Calculated properties

ScSbSe2Te in Cm, sheet, 1 layer / mBEEF / computed minimum direct band gap: 1.012 eV
SrLaTi2O6 in I-42m, neutral Ti vacancy (VTi), 40-atom supercell, elemental reference states / hybrid DFT (HSE06) (remark: doubtful: it includes the strain energy of another functional's geometry) / formation enthalpy: 2.6 eV
SnSb2Te4 in R-3m, Mo substituting for Sn, 1 in 4 / DFT (r2SCAN) (remark: doubtful: the moment doesn't fit the electron count, so bands are partly filled on this k-mesh) / net spin magnetisation per cell: 3.481 Bohr magnetons / largest local spin magnetic moment μ_spin: 2.449 Bohr magnetons
Sr5Cu3 in Fmmm, Pd substituting for Cu (8-fold site), 1 in 12 / DFT (r2SCAN) / density of states N(E) averaged over approximately EF ± 0.4 eV: 0.646 states/eV per atom
Gd2Pd4Si3Ge in Amm2 / SevenNet-0 (machine-learned potential) / volume: 18 A^3/atom
CsKO in C2/m, (001) surface, 13.5 Å film / HISS+SOC (remark: doubtful: it includes the strain energy of another functional's geometry) / surface formation energy: 0.1 J m-2
CoPt2Ni in I4/mmm, (100) surface, 7.5 Å film / r2SCAN+rVV10 (remark: doubtful: it includes the strain energy of another functional's geometry) / surface formation energy: 2.6 J m-2
Co3Ag2PdSb6 in R-3 / PET-OMat-S (machine-learned potential) / ΔHf: -0.1 eV per atom
Ta3Nb3Pd2 in R32 / DFT (r2SCAN) / density of states N(E) averaged over approximately EF ± 0.4 eV: 1.004 states/eV per atom
NbCo2Al3 in P4/mmm, substitutional Zn impurity at the Al site (ZnAl) (8-fold site), sublattice concentration 1/12 / DFT (r2SCAN) / density of states N(E) averaged over approximately EF ± 0.4 eV: 0.452 states/eV per atom
Ba3CaSe4 in Cmmm, substitutional Sb impurity at the Se site (SbSe) (next to 5 Ba and 1 Ca), sublattice concentration 1/16 / DFT (LDA) (remark: doubtful: the moment doesn't fit the electron count, so bands are partly filled on this k-mesh) / net spin magnetisation per cell: 0.630 Bohr magnetons / largest local spin magnetic moment μ_spin: 0.169 Bohr magnetons
Ag2Cr2SnS6 in C2/m / DFT (PBEsol) / largest local spin magnetic moment μ_spin: 2.795 Bohr magnetons / mh* (harmonic average over directions): 2.444 m_0
Au7Cu2(10-10) surface in P-62m, slab thickness = 6.7 Å / hybrid DFT (HSE06) / density of states N(E) averaged over approximately EF ± 0.2 eV: 0.270 states/eV per atom
TiVO3 in R3c / SevenNet-l3i5 (machine-learned potential) (remark: not the ground state) / volume: 11 A^3/atom
RbK2Cu3As2 in R-3m, substitutional Bi impurity at the As site (BiAs), sublattice concentration 1/8 / TASK / computed maximum gap around the Fermi energy: 1.676 eV / computed energy separation between the highest filled and lowest empty states: 1.676 eV
UB2C in R-3m, substitutional P impurity at the C site (PC), sublattice concentration 1/6 / DFT (LDA) (remark: doubtful: it includes the strain energy of another functional's geometry) / substitutional energy: 1.6 eV